First-principles data

When the reaction Ga* + 3 F* + CH4(g) → GaF2(CH3)(g) + HF(g) at the added Ga atom (originally bonded to 6 F) on (01-12) surface of GaF3 with one extra GaF3 unit (2.01 nm² supercell) is calculated with rev-vdW-DF2//r2SCAN+rVV10 (remark: r2SCAN+rVV10 missed its lab check on which materials etch), the overall reaction energy per atom removed is 2.62 eV.
We ran r2SCAN+rVV10 on the etch reaction Rh(s) + 2 HCl(g) + CO(g) → RhCl2(CO)(g) + H2(g) of bulk Rh (space group Fm-3m) and found that its overall reaction energy per atom removed is 0.81 eV.
When the reaction Hf* + 4 F* + 3 HCl(g) → Hf vacancy + HfFCl3(g) + 3 HF(g) at a top Hf atom (originally bonded to 6 F) on HfF4(100) (1.52 nm² supercell) is calculated with rev-vdW-DF2//r2SCAN+rVV10 (remark: r2SCAN+rVV10 missed its lab check on which materials etch), the overall reaction energy per atom removed is 3.32 eV.
When the reaction Al* + 3 F* + CH3COOH(g) → Al vacancy + AlF2(CH3COO)(g) + HF(g) at a top Al atom (originally bonded to 3 O and 3 F) on fluorinated α-Al2O3 (0001) surface with an F coverage of 15.3 nm⁻² (1.37 nm² supercell) is calculated with HSE06-D3(BJ)//r2SCAN+rVV10 (remark: r2SCAN+rVV10 missed its lab check on which materials etch), the overall reaction energy per atom removed is 4.11 eV.
We ran rev-vdW-DF2//r2SCAN+rVV10 on the reaction Hf* + 4 F* + 2 Ga(NMe2)3(g) → Hf vacancy + HfF2(NMe2)2(g) + 2 GaF(NMe2)2(g) at a top Hf atom (originally bonded to 6 F) on amorphous HfF4 (1.39 nm² cell) (remark: r2SCAN+rVV10 missed its lab check on which materials etch; one site of one small amorphous model) and found that its overall reaction energy per atom removed is 3.00 eV.
When the reaction Pb* + 2 F* + Al(CH3)3(g) → Pb vacancy + PbF(CH3)(g) + AlF(CH3)2(g) at a top Pb atom (originally bonded to 7 F) on β-PbF2(111) slab (1.35 nm² supercell) is calculated with HSE06-D3(BJ)//r2SCAN+rVV10 (remark: r2SCAN+rVV10 missed its lab check on which materials etch; the vacancy's form may be peculiar to r2SCAN+rVV10), the overall reaction energy per atom removed is 2.61 eV.
When the reaction Cu* + 2 Cl* + 2 THF(g) → Cu vacancy + CuCl2(THF)2(g) at a top Cu atom (originally bonded to 4 Cl) on CuCl2(001) (1.67 nm² cell) is calculated with HSE06-D3(BJ)//r2SCAN+rVV10 (remark: not checked against measurements; a lower magnetic state may exist; its electronic state is in doubt), the overall reaction energy per atom removed is 2.11 eV.
We ran ωB97M-V//r2SCAN+rVV10 on the etch reaction AlF3(s) + HCOOH(g) → AlF2(HCOO)(g) + HF(g) of AlF3 (bulk) (space group R-3c) (remark: only r2SCAN+rVV10 has a lab check's verdict) and found that its overall reaction energy per atom removed is 2.92 eV.
We ran r2SCAN+rVV10 on the reaction Zr* + 4 F* + Sn(acac)2(g) → ZrF3(acac)(g) + SnF(acac)(g) at the added Zr atom (originally bonded to 6 F) on β-ZrF4(100) with one ZrF4 adunit (1.54 nm² supercell) (remark: this method missed its lab check on which materials etch) and found that its overall reaction energy per atom removed is 1.58 eV.
When the reaction Zr* + 4 F* + Si(CH3)3(OCH3)(g) → Zr vacancy + ZrF3(OCH3)(g) + SiF(CH3)3(g) at a top Zr atom (originally bonded to already come out onto the surface, 6.4 Å from its site, and has 6 F) on fluorinated (-111) surface of monoclinic ZrO2 with 18.0 F atoms per nm² (surface: rebuilt, cell area: 1.33 nm²) is calculated with ωB97M-V//r2SCAN+rVV10 (remark: r2SCAN+rVV10 missed its lab check on which materials etch; the surface has many rebuilt forms, and lower ones may exist; the surface is metastable, as it has a lower form), the overall reaction energy per atom removed is 2.37 eV.
When the reaction Ga* + 3 HCl(g) + NH3(g) → Ga vacancy holding 3 H + GaCl3(NH3)(g) at a top Ga atom (originally bonded to 3 O) on bare (010) surface of β-Ga2O3 (1.37 nm² supercell) is calculated with RPBE//r2SCAN+rVV10 (remark: not checked against measurements; the surface is metastable, as it has a lower form), the overall reaction energy per atom removed is -4.98 eV.
When the etch reaction YF3(s) + Hacac(g) → YF2(acac)(g) + HF(g) of YF3 (bulk) (space group Pnma) is calculated with r2SCAN+rVV10, the overall reaction energy per atom removed is 3.99 eV.
We ran rev-vdW-DF2//r2SCAN+rVV10 on the reaction Hf* + 4 CH3OH(g) → Hf vacancy holding 4 H + Hf(OCH3)4(g) at a top Hf atom (originally bonded to 6 O) on bare m-HfO2(-111) surface (1.31 nm² supercell) (remark: r2SCAN+rVV10 missed its lab check on which materials etch) and found that its overall reaction energy per atom removed is -0.66 eV.
We ran ωB97M-V//r2SCAN+rVV10 on the reaction Hf* + 4 Cl* + NMe3(g) → Hf vacancy + HfCl4(NMe3)(g) at a top Hf atom (originally bonded to 4 O and 3 Cl) on chlorinated monoclinic HfO2(-111) surface at a Cl coverage of 9.2 nm⁻² (1.31 nm² supercell) (remark: not checked against measurements; includes the strain of a crowded layer; may include a rearrangement of the surface) and found that its overall reaction energy per atom removed is 0.62 eV.
When the etch reaction LaCl3(s) + 2 Hhfac(g) → LaCl(hfac)2(g) + 2 HCl(g) of bulk LaCl3 (space group P63/m) is calculated with ωB97M-V//r2SCAN+rVV10 (remark: only r2SCAN+rVV10 has a lab check's verdict), the overall reaction energy per atom removed is 2.62 eV.
When the etch reaction CoCl2(s) + H2(g) → CoHCl(g) + HCl(g) of CoCl2 (bulk) (space group R-3m) is calculated with ωB97M-V//r2SCAN+rVV10 (remark: only r2SCAN+rVV10 has a lab check's verdict; a structure isn't fully relaxed), the overall reaction energy per atom removed is 3.95 eV.